First-principles data

alpha-cristobalite SiO2 (101) surface carrying 4.9 × 10¹⁴ single silanols/cm², band of the O-H stretch of hydrogen-bonded OH bonded to Si (one mode per cell) at the reacting site after the step Zr-O-H* + Hf(NMe2)4 → Zr-O-Hf(NMe2)3* + HNMe2 (earlier: ZrCl4 binds at O-H and loses Cl as HCl, then H2O replaces the grafted group's Cl with OH, releasing HCl (three times)), supercell cross-section 1.6 nm² / r2SCAN+rVV10 (remark: the product may have lower forms) / mean length of the bonds involved in the stretch: 1.050 Å / interatomic force constant along the bond axis, from the Cartesian Hessian: 18.8 eV/Å² / H···N hydrogen-bond length: 1.60 Å